Computed values

crystal & space group & system & theory & remark & E$_{strain}$ [meV/atom] \\
\hline
Co$_{3}$NiSi$_{4}$ & R3, No. 146 & -3% biaxial strain in the (0001) plane, other dimensions held & DFT (PBEsol) & doubtful & 36.46 \\